Zr3CuN (space group Cmcm) was studied in PET-MAD-S 1.6 (machine-learned potential), where its G_VRH equals 72.32 GPa, its E_VRH equals 182.0 GPa, its isotropic Poisson ratio (VRH) equals 0.258, its aggregate compressional wave velocity VP equals 5.631 km s⁻¹, its S-wave velocity of the polycrystalline material equals 3.215 km s⁻¹ and its θD from the mean sound velocity equals 416.4 K. CuNi2IO6 (space group R3, rhombohedral) was studied in PET-OMat-S (machine-learned potential), where its G_VRH equals 35.28 GPa, its E_VRH equals 97.67 GPa, its elastic stiffness constant C11 equals 225.2 GPa, its elastic stiffness constant C12 equals 118.3 GPa, its elastic stiffness constant C13 equals 94.52 GPa and its elastic stiffness constant C33 equals 206.3 GPa. ZrTe (space group P-6m2) was studied in PET-OMAD-S (machine-learned potential), where its G_VRH equals 64.27 GPa, its E_VRH equals 158.7 GPa, its elastic stiffness constant C11 equals 144.3 GPa, its elastic stiffness constant C12 equals 52.17 GPa, its elastic stiffness constant C13 equals 81.11 GPa and its elastic stiffness constant C33 equals 210.5 GPa. CaAu4P2 (space group R-3m, rhombohedral) was studied in PET-MAD-S 1.6 (machine-learned potential), where its G_VRH equals 19.48 GPa, its E_VRH equals 54.20 GPa, its elastic stiffness constant C11 equals 134.6 GPa, its elastic stiffness constant C12 equals 96.78 GPa, its elastic stiffness constant C13 equals 53.20 GPa and its elastic stiffness constant C33 equals 99.62 GPa. Within PET-MAD-S 1.6+D3(BJ) (machine-learned potential), SrMg3PbN4 (space group P1, triclinic) (P1 atomic arrangement with 46% mixed pairs) is found to have a G_VRH of 50.85 GPa, an E_VRH of 130.0 GPa, a highest Γ-point phonon frequency of the simulation cell of 652.5 cm-1, an isotropic Poisson ratio (VRH) of 0.278, an aggregate compressional wave velocity VP of 5.560 km s⁻¹ and a S-wave velocity of the polycrystalline material of 3.084 km s⁻¹. Sc6CoZn5 (space group Immm, orthorhombic) was studied in PET-OMat-S (machine-learned potential), where its G_VRH equals 41.61 GPa, its E_VRH equals 106.1 GPa, its isotropic Poisson ratio (VRH) equals 0.275, its aggregate compressional wave velocity VP equals 5.182 km s⁻¹, its S-wave velocity of the polycrystalline material equals 2.886 km s⁻¹ and its θD from the mean sound velocity equals 364.0 K. Within PET-MAD-S 1.6 (machine-learned potential), Sc5PTe4 (space group Immm, orthorhombic) is found to have a G_VRH of 36.88 GPa, an E_VRH of 92.98 GPa, an isotropic Poisson ratio (VRH) of 0.261, an aggregate compressional wave velocity VP of 4.648 km s⁻¹, a S-wave velocity of the polycrystalline material of 2.645 km s⁻¹ and a θD from the mean sound velocity of 302.9 K. Within SevenNet-0 (machine-learned potential), LiCuN (space group Pmn21, orthorhombic) (remark: doubtful: it relaxed to a cell whose proportions differ from the given one's by over 8%) is found to have a G_VRH of 29.58 GPa, an E_VRH of 80.10 GPa, an isotropic Poisson ratio (VRH) of 0.354, an aggregate compressional wave velocity VP of 5.518 km s⁻¹, a S-wave velocity of the polycrystalline material of 2.622 km s⁻¹ and a θD from the mean sound velocity of 396.4 K. Within rev-vdW-DF2, SnPtSe4 (space group C2/m) is found to have a G_VRH of 23.97 GPa, an E_VRH of 60.58 GPa and an isotropic Poisson ratio (VRH) of 0.263. ScRu2 (space group Fd-3m, cubic) was studied in MACE-MPA-0 (machine-learned potential), where its G_VRH equals 57.05 GPa, its E_VRH equals 156.4 GPa, its elastic stiffness constant C11 equals 267.1 GPa, its elastic stiffness constant C12 equals 168.3 GPa, its elastic stiffness constant C44 equals 62.82 GPa and its isotropic Poisson ratio (VRH) equals 0.370. ordered FeRh2In0.5Ga0.5 (space group P4/mmm, tetragonal) was studied in SevenNet-l3i5 (machine-learned potential), where its G_VRH equals 44.22 GPa, its E_VRH equals 122.4 GPa, its elastic stiffness constant C11 equals 238.0 GPa, its elastic stiffness constant C12 equals 117.8 GPa, its elastic stiffness constant C13 equals 163.9 GPa and its elastic stiffness constant C33 equals 210.4 GPa. MgY2SnO6 (space group P-6m2, hexagonal) was studied in MACE-MPA-0 (machine-learned potential), where its G_VRH equals 54.16 GPa, its E_VRH equals 144.0 GPa, its elastic stiffness constant C11 equals 204.8 GPa, its elastic stiffness constant C12 equals 124.9 GPa, its elastic stiffness constant C13 equals 97.26 GPa and its elastic stiffness constant C33 equals 218.1 GPa. Within PET-OMat-S (machine-learned potential), CoRuAl (space group P3m1, trigonal) (with the lattice vectors of CoAgAl) is found to have a G_VRH of 51.81 GPa, an E_VRH of 132.2 GPa, an elastic stiffness constant C11 of 182.4 GPa, an elastic stiffness constant C12 of 84.53 GPa, an elastic stiffness constant C13 of 44.99 GPa and an elastic stiffness constant C33 of 177.7 GPa. NaAlSe2 (space group I4/mcm) was studied in r2SCAN, where its G_VRH equals 13.66 GPa, its E_VRH equals 35.92 GPa, its elastic stiffness constant C11 equals 37.67 GPa, its elastic stiffness constant C12 equals 33.03 GPa and its elastic stiffness constant C13 equals 11.27 GPa. CdO (space group F-43m) was studied in SevenNet-l3i5 (machine-learned potential), where its G_VRH equals 19.82 GPa, its E_VRH equals 55.79 GPa, its total energy per atom referenced to the wurtzite (B4) structure equals 10.24 meV/atom and its isotropic Poisson ratio (VRH) equals 0.407. Within SevenNet-0+D3(BJ) (machine-learned potential), ordered ZrSn0.5Si0.5O4 (space group Imm2, orthorhombic) is found to have a G_VRH of 80.63 GPa, an E_VRH of 213.4 GPa, an isotropic Poisson ratio (VRH) of 0.323, an aggregate compressional wave velocity VP of 7.514 km s⁻¹, a S-wave velocity of the polycrystalline material of 3.841 km s⁻¹ and a θD from the mean sound velocity of 566.3 K. Ir3PtNi2 (space group P3m1) was studied in SevenNet-l3i5 (machine-learned potential), where its G_VRH equals 87.68 GPa, its E_VRH equals 236.6 GPa, its elastic stiffness constant C11 equals 413.5 GPa, its elastic stiffness constant C12 equals 240.9 GPa, its elastic stiffness constant C13 equals 168.2 GPa and its elastic stiffness constant C33 equals 387.8 GPa. Within PET-OMat-S (machine-learned potential), InMn2Rh3 (space group P4/mmm, tetragonal) is found to have a G_VRH of 70.66 GPa, an E_VRH of 183.9 GPa, an elastic stiffness constant C11 of 224.9 GPa, an elastic stiffness constant C12 of 112.3 GPa, an elastic stiffness constant C13 of 123.7 GPa and an elastic stiffness constant C33 of 217.4 GPa. MgLiP (space group P4/nmm, tetragonal) was studied in PET-OMat-S (machine-learned potential), where its G_VRH equals 45.66 GPa, its E_VRH equals 108.9 GPa, its elastic stiffness constant C11 equals 137.0 GPa, its elastic stiffness constant C12 equals 13.80 GPa, its elastic stiffness constant C13 equals 30.31 GPa and its elastic stiffness constant C33 equals 109.9 GPa. Within HSE06+D3(BJ), BiTaS4 (space group P2/m, monoclinic) is found to have a G_VRH of 32.45 GPa, an E_VRH of 78.25 GPa and an isotropic Poisson ratio (VRH) of 0.206. Within MACE-MPA-0 (machine-learned potential), ordered Hg0.4Cd0.6S0.6Se0.4 (space group Imm2, orthorhombic) is found to have a G_VRH of 14.00 GPa, an E_VRH of 38.04 GPa, an isotropic Poisson ratio (VRH) of 0.358, an aggregate compressional wave velocity VP of 3.292 km s⁻¹, a S-wave velocity of the polycrystalline material of 1.547 km s⁻¹ and a θD from the mean sound velocity of 170.4 K. Within r2SCAN, Ba2SbBr (space group R-3m) (on the lattice of Ba2BiBr) is found to have a G_VRH of 12.36 GPa, an E_VRH of 30.77 GPa, an elastic stiffness constant C11 of 42.38 GPa, an elastic stiffness constant C12 of 13.58 GPa and an elastic stiffness constant C13 of 13.62 GPa. CdSnTe2 (space group P4/mmm, tetragonal) (with the lattice vectors of PbSnTe2) was studied in PET-OMat-S (machine-learned potential), where its G_VRH equals 16.22 GPa, its E_VRH equals 39.86 GPa, its elastic stiffness constant C11 equals 44.91 GPa, its elastic stiffness constant C12 equals 14.99 GPa, its elastic stiffness constant C13 equals 13.11 GPa and its elastic stiffness constant C33 equals 48.24 GPa. ordered Mg0.25Zn0.75CN2 (space group R-3m, rhombohedral) was studied in PET-MAD-S 1.6 (machine-learned potential), where its G_VRH equals 38.91 GPa, its E_VRH equals 104.8 GPa, its elastic stiffness constant C11 equals 148.3 GPa, its elastic stiffness constant C12 equals 61.61 GPa, its elastic stiffness constant C13 equals 80.34 GPa and its elastic stiffness constant C33 equals 378.2 GPa. Within PET-OMAD-S+D3(BJ) (machine-learned potential), Hf2ZrS5Se (space group P3m1, trigonal) is found to have a G_VRH of 33.18 GPa, an E_VRH of 80.77 GPa, an elastic stiffness constant C11 of 135.4 GPa, an elastic stiffness constant C12 of 27.90 GPa, an elastic stiffness constant C13 of 17.07 GPa and an elastic stiffness constant C33 of 64.02 GPa. Within PET-MAD-S 1.6 (machine-learned potential), TiNb4C4 (space group I4/m) is found to have a G_VRH of 139.5 GPa, an E_VRH of 343.7 GPa, an elastic stiffness constant C11 of 398.0 GPa, an elastic stiffness constant C12 of 115.0 GPa, an elastic stiffness constant C13 of 101.3 GPa and an elastic stiffness constant C33 of 501.4 GPa. Ta11Mn (space group Cmmm, orthorhombic) was studied in MACE-MPA-0 (machine-learned potential), where its G_VRH equals 52.97 GPa, its E_VRH equals 146.9 GPa, its isotropic Poisson ratio (VRH) equals 0.387, its aggregate compressional wave velocity VP equals 4.219 km s⁻¹, its S-wave velocity of the polycrystalline material equals 1.815 km s⁻¹ and its θD from the mean sound velocity equals 234.7 K. Within PET-OMat-S (machine-learned potential), MoPt3NiSi7 (space group Pmm2, orthorhombic) is found to have a G_VRH of 24.69 GPa, an E_VRH of 70.26 GPa, an isotropic Poisson ratio (VRH) of 0.423, an aggregate compressional wave velocity VP of 4.751 km s⁻¹, a S-wave velocity of the polycrystalline material of 1.737 km s⁻¹ and a θD from the mean sound velocity of 233.8 K. Within PET-OMat-S (machine-learned potential), CoNiCu5 (space group Cm, monoclinic) is found to have a G_VRH of 61.92 GPa, an E_VRH of 164.4 GPa, an isotropic Poisson ratio (VRH) of 0.328, an aggregate compressional wave velocity VP of 5.183 km s⁻¹, a S-wave velocity of the polycrystalline material of 2.624 km s⁻¹ and a θD from the mean sound velocity of 388.1 K. Mg5Sn2 (space group C2/m) was studied in PET-OMAD-S (machine-learned potential), where its G_VRH equals 15.38 GPa, its E_VRH equals 41.21 GPa, its isotropic Poisson ratio (VRH) equals 0.339, its aggregate compressional wave velocity VP equals 4.072 km s⁻¹, its S-wave velocity of the polycrystalline material equals 2.008 km s⁻¹ and its θD from the mean sound velocity equals 238.4 K. Within PET-OMat-S (machine-learned potential), Zr4MnCu (space group P4/mmm) is found to have a G_VRH of 26.49 GPa, an E_VRH of 73.35 GPa, an elastic stiffness constant C11 of 175.4 GPa, an elastic stiffness constant C12 of 69.01 GPa, an elastic stiffness constant C13 of 80.06 GPa and an elastic stiffness constant C33 of 143.6 GPa. AlPGeS (space group P3m1, trigonal) (with the lattice vectors of AlPSiS) was studied in PET-OMAD-S+D3(BJ) (machine-learned potential), where its G_VRH equals 37.98 GPa, its E_VRH equals 93.91 GPa, its elastic stiffness constant C11 equals 142.4 GPa, its elastic stiffness constant C12 equals 32.59 GPa, its elastic stiffness constant C13 equals 23.09 GPa and its elastic stiffness constant C33 equals 100.9 GPa.